DFT results

Experiment gives BiSBr (Pnma) a band gap of 1.88 eV (SbSI type). According to DD-RSH-CAM with spin-orbit coupling, BiSBr [Pnma] has a computed band gap of 2.3 eV.